K2Li2SrP2 (R-3m, no. 166); r2SCAN; computed E_g: 0.00 eV